Computed values

formula  space group  case  theory  remark  result  experimental value
LaScO3  P3m1  -  GGA-PBE  doubtful: the cell is unstable against strain in DFT  elastic tensor component C11 181.8 GPa; elastic tensor component C12 135.1 GPa; elastic tensor component C13 63.64 GPa; elastic tensor component C33 110.4 GPa; elastic tensor component C44 54.16 GPa  -
tin dioxide (SnO2)  P3221  on the lattice of TiO2  rigid-ion Morse (force field)  -  elastic tensor component C11 6.67 GPa; elastic tensor component C12 3.04 GPa; elastic tensor component C13 -1.40 GPa; elastic tensor component C33 29.64 GPa; elastic tensor component C44 0.77 GPa  -
LuCdSn  F-43m  -  SevenNet-0 (machine-learned potential)  -  elastic tensor component C11 47.93 GPa; elastic tensor component C12 54.79 GPa; elastic tensor component C44 2.01 GPa  -
CoCuSbP  P3m1  -  SevenNet-0 (machine-learned potential)  -  elastic tensor component C11 157.2 GPa; elastic tensor component C12 103.4 GPa; elastic tensor component C13 92.07 GPa; elastic tensor component C33 162.0 GPa; elastic tensor component C44 -44.62 GPa  -
K2CaH2Br2  P4/mmm  -  SevenNet-0+D3(BJ) (machine-learned potential)  -  elastic tensor component C11 41.21 GPa; elastic tensor component C12 17.68 GPa; elastic tensor component C13 -0.12 GPa; elastic tensor component C33 23.63 GPa; elastic tensor component C44 -2.49 GPa  -
AgBiO2  R-3m  -  GGA-PBEsol  doubtful: the cell is unstable against strain in DFT  elastic tensor component C11 165.9 GPa; elastic tensor component C12 120.5 GPa; elastic tensor component C13 81.84 GPa; elastic tensor component C33 93.73 GPa; elastic tensor component C44 -13.38 GPa  -
Pb3HgS4  R-3m  -  PET-MAD-S 1.6 (machine-learned potential)  -  elastic tensor component C11 34.95 GPa; elastic tensor component C12 99.81 GPa; elastic tensor component C13 46.91 GPa; elastic tensor component C33 84.83 GPa; elastic tensor component C44 -42.57 GPa  -
fcc iron  -  -  CHGNet 0.3.0 (machine-learned potential)  not the ground state  elastic tensor component C11 31.63 GPa; elastic tensor component C12 53.25 GPa; elastic tensor component C44 67.36 GPa  C11 154 GPa (γ (fcc), single crystal, 1428 K, adiabatic, approximate), C12 122 GPa (fcc, 1428 K), C44 77 GPa (γ (fcc), single crystal, 1428 K, adiabatic, approximate)